monoclinic MnGeSe4 (C2/m) by rVV10 (remark: without LO-TO splitting) → highest zone-center phonon 259 cm-1
monoclinic Y5Nb2O12 (C2/m), +2% biaxial strain in the (001) plane by DFT (PBEsol) → volume 13.5 Å³/atom